Calculations on HfSi₅N₈ (#82) (ε_biax = +2% in the (001) plane) with SCAN+rVV10 yield an atomic volume of 10.5 Å^3/atom.